Computed values

Crystal  Space group  Functional  Result
LaYAg2  P4/mmm  r²SCAN  interband ε2 at 3 eV 7.2; interband ε2 at 5 eV 5.4
Ca3Y3MgSe8  R-3m  r²SCAN+rVV10  interband ε2 at 3 eV 0.42; interband ε2 at 5 eV 5.2
CsBa2Mn2H11  I4/mmm  r²SCAN  interband ε2 at 3 eV 0.48; interband ε2 at 5 eV 2.2
Sc4PdAg2Al  R-3m  r²SCAN  interband ε2 at 3 eV 8.4; interband ε2 at 5 eV 9.1
HfZr4Ru5  P4/mmm  r²SCAN  interband ε2 at 3 eV 19; interband ε2 at 5 eV 14
Ti6BBi2  P-62m  r²SCAN  interband ε2 at 3 eV 16; interband ε2 at 5 eV 11
CaPdGe3  P2/m  r²SCAN  interband ε2 at 3 eV 15; interband ε2 at 5 eV 7.7
Mg3Hg  P63/mmc  r²SCAN  interband ε2 at 3 eV 11; interband ε2 at 5 eV 1.7
ScZnAl2  Ama2  r²SCAN  interband ε2 at 0.5 eV 54; interband ε2 at 0.75 eV 40; interband ε2 at 1 eV 38; interband ε2 at 1.25 eV 30; interband ε2 at 1.5 eV 27; interband ε2 at 2 eV 27
GdPdP  P6_3/mmc  r²SCAN  interband ε2 at 0.5 eV 4.2; interband ε2 at 0.75 eV 1.8; interband ε2 at 1 eV 3.6; interband ε2 at 1.25 eV 13; interband ε2 at 1.5 eV 14; interband ε2 at 2 eV 19
LaRe2Si2  Imma  r²SCAN  interband ε2 at 0.5 eV 28; interband ε2 at 0.75 eV 19; interband ε2 at 1 eV 25; interband ε2 at 1.25 eV 19; interband ε2 at 1.5 eV 16; interband ε2 at 2 eV 19
Sr2Pd3  Immm  r²SCAN  interband ε2 at 3 eV 9.9; interband ε2 at 5 eV 4.8
Li3Zn2Sn4  P6_3/mmc  r²SCAN  interband ε2 at 3 eV 23; interband ε2 at 5 eV 5.1
La2CuZnAs2O2  P-4m2  r²SCAN  interband ε2 at 3 eV 4.1; interband ε2 at 5 eV 7.1
CaMgRh4  F-43m  r²SCAN  interband ε2 at 3 eV 11; interband ε2 at 5 eV 5.4
ScW4Mo5  P4/mmm  r²SCAN  interband ε2 at 0.5 eV 190; interband ε2 at 0.75 eV 93; interband ε2 at 1 eV 51; interband ε2 at 1.25 eV 43; interband ε2 at 1.5 eV 37; interband ε2 at 2 eV 32
CaPtGe3  I4mm  r²SCAN  interband ε2 at 3 eV 19; interband ε2 at 5 eV 7.2
Pd4Pt2Cu3  C2/m  r²SCAN  interband ε2 at 3 eV 11; interband ε2 at 5 eV 5.4
Y6AsTe3S2  C2/m  r²SCAN+rVV10  interband ε2 at 0.5 eV 49; interband ε2 at 0.75 eV 37; interband ε2 at 1 eV 11; interband ε2 at 1.25 eV 5.7; interband ε2 at 1.5 eV 7.0; interband ε2 at 2 eV 9.9
Zr6CuC4  Cmcm  r²SCAN  interband ε2 at 0.5 eV 58; interband ε2 at 0.75 eV 40; interband ε2 at 1 eV 30; interband ε2 at 1.25 eV 25; interband ε2 at 1.5 eV 14; interband ε2 at 2 eV 13
Ba2InGa2  C2/c  r²SCAN  interband ε2 at 0.5 eV 39; interband ε2 at 0.75 eV 35; interband ε2 at 1 eV 33; interband ε2 at 1.25 eV 26; interband ε2 at 1.5 eV 19; interband ε2 at 2 eV 17
MgNi6Zn5  Immm  r²SCAN  interband ε2 at 3 eV 6.6; interband ε2 at 5 eV 6.2
Sr2PdPt3Al4  P-4m2  r²SCAN  interband ε2 at 3 eV 4.7; interband ε2 at 5 eV 4.7
KAu (potassium auride)  Pm-3m  r²SCAN  interband ε2 at 0.5 eV 0.00; interband ε2 at 0.75 eV 0.00; interband ε2 at 1 eV 0.00; interband ε2 at 1.25 eV 0.00; interband ε2 at 1.5 eV 0.00; interband ε2 at 2 eV 1.5
YRh2IrGa4  R-3m  r²SCAN  interband ε2 at 0.5 eV 27; interband ε2 at 0.75 eV 19; interband ε2 at 1 eV 30; interband ε2 at 1.25 eV 25; interband ε2 at 1.5 eV 21; interband ε2 at 2 eV 17
ErRh3Si2  Imma  r²SCAN  interband ε2 at 0.5 eV 38; interband ε2 at 0.75 eV 44; interband ε2 at 1 eV 37; interband ε2 at 1.25 eV 27; interband ε2 at 1.5 eV 23; interband ε2 at 2 eV 22
CeTiGe  P4/nmm  r²SCAN  interband ε2 at 0.5 eV 26; interband ε2 at 0.75 eV 25; interband ε2 at 1 eV 22; interband ε2 at 1.25 eV 17; interband ε2 at 1.5 eV 17; interband ε2 at 2 eV 19
BaPt2ZnAl  I-4m2  r²SCAN  interband ε2 at 0.5 eV 42; interband ε2 at 0.75 eV 33; interband ε2 at 1 eV 32; interband ε2 at 1.25 eV 26; interband ε2 at 1.5 eV 23; interband ε2 at 2 eV 12
SrMg6In6  Immm  r²SCAN  interband ε2 at 3 eV 9.7; interband ε2 at 5 eV 1.7
GdAuIn  P-62m  r²SCAN  interband ε2 at 3 eV 15; interband ε2 at 5 eV 5.7
Y3Pt5Cu2  P4/mbm  r²SCAN  interband ε2 at 3 eV 10; interband ε2 at 5 eV 7.8
Nb2V4Si3C3  C2/c  r²SCAN  interband ε2 at 0.5 eV 84; interband ε2 at 0.75 eV 51; interband ε2 at 1 eV 33; interband ε2 at 1.25 eV 33; interband ε2 at 1.5 eV 25; interband ε2 at 2 eV 18